{"formula": "rock-salt zirconium mononitride", "sg": "Fm-3m", "case": "-2.4% biaxial strain in the (111) plane, other dimensions held", "xc": "hybrid DFT (HSE06)", "density of states within about 0.2 eV of the Fermi level [states/eV per atom]": 0.265, "mean Fermi velocity [10⁵ m/s]": 12.13, "energy relative to the unstrained cell [meV/atom]": 27.53, "mean in-plane stress, positive in tension [GPa]": -16.57}
{"formula": "rhombohedral Al1 B4 Sb5", "sg": "R3m", "xc": "DFT (r2SCAN)", "density of states within about 0.2 eV of the Fermi level [states/eV per atom]": 0.093}
{"formula": "2H-niobium disulphide", "case": "+2.25% shear strain between [1-100] and [0001]", "xc": "GFN1-xTB (tight binding)", "remark": "doubtful: it relaxed to a cell whose proportions differ from the given one's by over 8%", "density of states within about 0.2 eV of the Fermi level [states/eV per atom]": 1.079, "energy relative to the unstrained cell [meV/atom]": -12.50, "shear stress [GPa]": -0.367}
{"formula": "V2MoMn", "sg": "F-43m", "xc": "mBEEF", "density of states within about 0.2 eV of the Fermi level [states/eV per atom]": 0.627, "mean Fermi velocity [10⁵ m/s]": 4.649}
{"formula": "orthorhombic Ti-Pb compound Ti5Pb", "sg": "Cmmm", "xc": "hybrid DFT (HSE06)", "density of states within about 0.2 eV of the Fermi level [states/eV per atom]": 0.652}
{"formula": "orthorhombic W-Au compound WAu", "sg": "Cmme", "case": "on the lattice of NbAu", "xc": "mBEEF", "density of states within about 0.2 eV of the Fermi level [states/eV per atom]": 0.661, "mean Fermi velocity [10⁵ m/s]": 5.423}
{"formula": "La2FeSn", "sg": "R3m", "xc": "PBEsol+SOC", "remark": "not the ground state", "density of states within about 0.2 eV of the Fermi level [states/eV per atom]": 1.625, "largest spin moment on one atom [μB]": 2.158, "largest orbital moment on one atom, in size [μB]": 0.136}
{"formula": "hexagonal Au-Sn-In compound Au3Sn2In", "sg": "P-6m2", "xc": "rev-vdW-DF2", "density of states within about 0.2 eV of the Fermi level [states/eV per atom]": 0.331}
{"formula": "Y2ZrAs3", "sg": "I4/mmm", "xc": "HISS", "density of states within about 0.2 eV of the Fermi level [states/eV per atom]": 0.237, "shear modulus (Hill average) [GPa]": 68.36, "Young's modulus (Hill average) [GPa]": 166.8, "elastic constant C11 [GPa]": 183.4, "elastic constant C12 [GPa]": 84.73, "elastic constant C13 [GPa]": 28.77}
{"formula": "tetragonal Ba-Mg-La compound BaMg3La2", "sg": "P4/mmm", "case": "-4.5% uniaxial strain along [110]", "xc": "DFT (r2SCAN)", "density of states within about 0.2 eV of the Fermi level [states/eV per atom]": 0.901, "energy relative to the unstrained cell [meV/atom]": 9.845, "uniaxial stress, positive in tension [GPa]": -2.008}
{"formula": "hexagonal In-Cu compound InCu", "sg": "P6_3/mmc", "case": "at 5 GPa", "xc": "DFT (r2SCAN)", "density of states within about 0.2 eV of the Fermi level [states/eV per atom]": 0.416, "mean Fermi velocity [10⁵ m/s]": 10.74}
{"formula": "orthorhombic ordered W0.5Mo0.5Si", "sg": "Imm2", "case": "on the lattice of WTiSi2", "xc": "vdW-DF-cx", "density of states within about 0.2 eV of the Fermi level [states/eV per atom]": 0.792, "mean Fermi velocity [10⁵ m/s]": 4.795}
{"formula": "hexagonal potassium indium germanide (KInGe)", "sg": "P-6m2", "xc": "DFT (r2SCAN)", "density of states within about 0.2 eV of the Fermi level [states/eV per atom]": 0.071}
{"formula": "monoclinic B1 N1 S2 Y4", "sg": "P2/m", "xc": "hybrid DFT (HSE06)", "density of states within about 0.2 eV of the Fermi level [states/eV per atom]": 0.144}
{"formula": "hexagonal titanium gallium silicide (Ti6GaSi)", "sg": "P-6m2", "xc": "WC", "density of states within about 0.2 eV of the Fermi level [states/eV per atom]": 0.761}
{"formula": "orthorhombic Ta-Nb-Cr-Mo compound TaNb2Cr2Mo", "sg": "Cmmm", "case": "+2.4% biaxial strain in the (010) plane", "xc": "HSE12", "density of states within about 0.2 eV of the Fermi level [states/eV per atom]": 0.576, "energy relative to the unstrained cell [meV/atom]": 22.68, "mean in-plane stress, positive in tension [GPa]": 9.079}
{"formula": "orthorhombic nickel monogermanide", "case": "+1.6% biaxial strain in the (010) plane", "xc": "DFT-PBEsol", "density of states within about 0.2 eV of the Fermi level [states/eV per atom]": 0.319, "energy relative to the unstrained cell [meV/atom]": 2.274, "mean in-plane stress, positive in tension [GPa]": 1.817}
{"formula": "tetragonal Y-Zr-Cu compound YZrCu", "sg": "P4/nmm", "xc": "r²SCAN+D3(BJ)", "density of states within about 0.2 eV of the Fermi level [states/eV per atom]": 0.687}
{"formula": "rhombohedral indium nitride (In2N)", "sg": "R-3m", "xc": "r²SCAN-L", "density of states within about 0.2 eV of the Fermi level [states/eV per atom]": 0.268}
{"formula": "hexagonal Fe-Ga compound FeGa", "sg": "P6/mmm", "xc": "hybrid DFT (HSE06)", "density of states within about 0.2 eV of the Fermi level [states/eV per atom]": 0.317, "spin polarisation near the Fermi level [%]": -30.80, "largest spin moment on one atom [μB]": 2.757}
{"formula": "Si4Ge3Sn", "sg": "R3m", "xc": "DFT (LDA)", "density of states within about 0.2 eV of the Fermi level [states/eV per atom]": 0.112}
{"formula": "tetragonal ordered Mo0.125W0.875", "sg": "P4/mmm", "xc": "hybrid DFT (HSE06)", "remark": "doubtful", "density of states within about 0.2 eV of the Fermi level [states/eV per atom]": 0.364}
{"formula": "tetragonal ordered Zr0.5Ti0.5NiGe2", "sg": "P4mm", "case": "at 10 GPa", "xc": "hybrid DFT (HSE06)", "density of states within about 0.2 eV of the Fermi level [states/eV per atom]": 0.426}
{"formula": "trigonal Sr-Sc-Pt-Ga compound SrScPt2Ga2", "sg": "P-3m1", "xc": "hybrid DFT (HSE06)", "density of states within about 0.2 eV of the Fermi level [states/eV per atom]": 0.518}
{"formula": "tetragonal Pd-Ni-Sn compound Pd2NiSn", "sg": "P4/mmm", "xc": "WC", "density of states within about 0.2 eV of the Fermi level [states/eV per atom]": 0.462, "mean Fermi velocity [10⁵ m/s]": 1.774}
{"formula": "CrAl2", "sg": "P6/mmm", "xc": "OFR2", "density of states within about 0.2 eV of the Fermi level [states/eV per atom]": 0.661, "mean Fermi velocity [10⁵ m/s]": 2.535}
{"formula": "tetragonal strontium zinc phosphide (SrZn2P4)", "sg": "I4/mmm", "xc": "hybrid DFT (HSE06)", "density of states within about 0.2 eV of the Fermi level [states/eV per atom]": 0.239}
{"formula": "hexagonal tantalum nickel germanide (TaNiGe)", "sg": "P6_3mc", "xc": "hybrid DFT (HSE06)", "density of states within about 0.2 eV of the Fermi level [states/eV per atom]": 0.173}
{"formula": "ScGaSb2Te6", "sg": "R3m", "xc": "rVV10", "remark": "doubtful", "density of states within about 0.2 eV of the Fermi level [states/eV per atom]": 0.398}
{"formula": "tetragonal Sc-Ir-Zn compound ScIrZn2", "sg": "I4/mmm", "xc": "hybrid DFT (HSE06)", "density of states within about 0.2 eV of the Fermi level [states/eV per atom]": 0.260, "mean Fermi velocity [10⁵ m/s]": 8.613}
{"formula": "tetragonal Sc-Pd-Ni compound Sc3Pd2Ni", "sg": "P4/mmm", "case": "-3% uniaxial strain along [110]", "xc": "DFT-PBEsol", "density of states within about 0.2 eV of the Fermi level [states/eV per atom]": 0.639, "uniaxial stress, positive in tension [GPa]": -3.699}
{"formula": "Ca4Pd4LiZn", "sg": "C2/m", "xc": "hybrid DFT (HSE06)", "density of states within about 0.2 eV of the Fermi level [states/eV per atom]": 0.355}